{"formula": "YAlB₂O₆", "sg": "#19", "xc": "r2SCAN+U", "magnetic moment [μB/atom]": 0.00}
{"formula": "Rh₂SbTe₆", "sg": "#148", "xc": "r²SCAN", "magnetic moment [μB/atom]": 0.00}